Simulation summary

Crystal & Space group & Method & Field gradient Vzz (Ba) [×10²¹ V/m²] & Field gradient's asymmetry (Ba) & Quadrupole coupling size (Ba) [MHz] & Highest NQR line (Ba) [MHz] \\
\hline
Ba₂Pd₅Bi₃ & Ibam & r2SCAN+rVV10 & -1.19 & 0.81 & 6.80 & 3.75 \\